CCSD(T)//ωB97X-D3(BJ) run on removal of one bromine atom from an isolated TeHBr molecule to leave TeH (remark: not checked against measurements) finished: bond dissociation energy at 0 K = 1.98 eV